Simulation summary

## rhombohedral BaSr8As6 in R-3, no. 148
r²SCAN+rVV10 results
remark: has imaginary modes
lowest phonon frequency ω_min (imaginary shown as negative): -11 1/cm
highest phonon frequency ω_max: 200 1/cm
frequency of the uppermost LO branch as q → 0: 200 1/cm

## 1212-type TlBa2YCu2O7
r2SCAN results
remark: has imaginary modes
lowest phonon frequency ω_min (imaginary shown as negative): -141 1/cm
highest phonon frequency ω_max: 632 1/cm
frequency of the uppermost LO branch as q → 0: 631 1/cm

## hexagonal MgNi6Si6 in P6/mmm, no. 191
r2SCAN results
remark: has imaginary modes
lowest phonon frequency ω_min (imaginary shown as negative): -100 1/cm
highest phonon frequency ω_max: 509 1/cm

## tetragonal Ba8P4OF2 in I4/mmm, no. 139
r²SCAN+rVV10 results
remark: has imaginary modes
lowest phonon frequency ω_min (imaginary shown as negative): -132 1/cm
highest phonon frequency ω_max: 442 1/cm
frequency of the uppermost LO branch as q → 0: 327 1/cm

## monoclinic LaTa3O9 in P21/m, no. 11
r2SCAN results
remark: has imaginary modes
lowest phonon frequency ω_min (imaginary shown as negative): -63 1/cm
highest phonon frequency ω_max: 964 1/cm

## Ca3Nb4O12F2 in R-3m
r2SCAN results
remark: has imaginary modes
lowest phonon frequency ω_min (imaginary shown as negative): -124 1/cm
highest phonon frequency ω_max: 895 1/cm

## orthorhombic MnF3 in Pbam, no. 55
r²SCAN+U results
remark: has imaginary modes
lowest phonon frequency ω_min (imaginary shown as negative): -284 1/cm

## rhombohedral Al2SnO(BO3)2 in R32, no. 155
r2SCAN results
remark: has imaginary modes
lowest phonon frequency ω_min (imaginary shown as negative): -32 1/cm
highest phonon frequency ω_max: 1385 1/cm
frequency of the uppermost LO branch as q → 0: 1385 1/cm

## BaSrFeO4 in Cmcm
r²SCAN+U results
remark: has imaginary modes
lowest phonon frequency ω_min (imaginary shown as negative): -416 1/cm

## Pb2P3O10 in Cm
r2SCAN results
remark: has imaginary modes
lowest phonon frequency ω_min (imaginary shown as negative): -57 1/cm

## SrAg2CrF8 in P2/m
r²SCAN+U results
remark: has imaginary modes
lowest phonon frequency ω_min (imaginary shown as negative): -32 1/cm

## tetragonal Ba4ZnTiTa2O12 in P4/mmm, no. 123
r2SCAN results
remark: has imaginary modes
lowest phonon frequency ω_min (imaginary shown as negative): -160 1/cm
highest phonon frequency ω_max: 805 1/cm

## rhombohedral Y2MgVO6 in R-3, no. 148
r²SCAN+U results
remark: has imaginary modes
lowest phonon frequency ω_min (imaginary shown as negative): -387 1/cm
highest phonon frequency ω_max: 749 1/cm

## MgTiN2 in R-3m
r2SCAN results
remark: has imaginary modes
lowest phonon frequency ω_min (imaginary shown as negative): -99 1/cm
highest phonon frequency ω_max: 722 1/cm
frequency of the uppermost LO branch as q → 0: 710 1/cm

## Rb2BaMo2O8 in R-3m
r2SCAN results
remark: has imaginary modes
lowest phonon frequency ω_min (imaginary shown as negative): -48 1/cm
highest phonon frequency ω_max: 931 1/cm
frequency of the uppermost LO branch as q → 0: 931 1/cm

## hexagonal AlVO4 in P63mc, no. 186
r2SCAN results
remark: has imaginary modes
lowest phonon frequency ω_min (imaginary shown as negative): -20 1/cm
highest phonon frequency ω_max: 1085 1/cm
frequency of the uppermost LO branch as q → 0: 1083 1/cm